Relaxed structures from a DFT study of the gas-phase ligand exchange InCl3 + BBr3 → InBrCl2 + BBr2Cl

They can include metastable forms and fragments. Learned potentials proposed many of the starting structures.

The products' complex (1 B, 3 Br, 3 Cl and 1 In atoms, singlet), relaxed in ωB97X-D3(BJ):
8
pbc="F F F"
In 1.374 0.808 0.846
Cl -0.631 -2.127 -0.173
Cl 1.613 3.102 0.763
Cl 0.382 -0.084 2.725
Br -0.926 0.948 -0.799
B -1.533 -0.883 -0.929
Br -3.111 -1.2 -1.903
Br 2.832 -0.564 -0.531

An intermediate (1 B, 3 Br, 3 Cl and 1 In atoms, singlet), relaxed in ωB97X-D3(BJ):
8
pbc="F F F"
In 1.234 1.016 -0.361
Cl -0.781 -0.089 -1.378
Cl 1.176 3.234 -0.909
Cl 3.069 -0.327 -0.54
Br -3.07 -0.869 0.669
B -1.165 -0.885 0.335
Br -0.236 -2.58 0.494
Br -0.227 0.5 1.69

The reactants' complex (1 B, 3 Br, 3 Cl and 1 In atoms, singlet), relaxed in ωB97X-D3(BJ):
8
pbc="F F F"
In 0.19 0.317 -1.764
Cl -1.669 0.704 -3.073
Cl 1.467 2.129 -1.142
Cl 1.118 -1.789 -1.82
Br 1.595 -0.435 1.649
B -0.243 -0.347 1.971
Br -1.008 -0.649 3.66
Br -1.449 0.071 0.519
